compound, symmetry, case, method, remark, result
Bi2Mn2O3Se2, "I4/mmm, #139", uniaxially strained by +1% along [100], DFT-LDA, not the ground state, net moment 0.92 μB per atom
YLuAl2O6, P-3m1, "+3.6% uniaxial strain along [0001], other dimensions held", SCAN, -, mean electron mass 0.38 electron masses